First-principles data

According to RPBE//rev-vdW-DF2, CH₃O* → HCHO* + H* on Mo(111) (remark: not checked against measurements) has an energy change of the surface reaction, each species adsorbed on its own of -0.02 eV.
At the optB88-vdW//rev-vdW-DF2 level, the reaction dmbd* + O* → CH3C(CH)C(CH2)CH3* + OH* on Ru(10-11) (dmbd: 2,3-dimethylbutadiene) (remark: not checked against measurements) shows an energy change of the surface reaction, each species adsorbed on its own of 0.28 eV.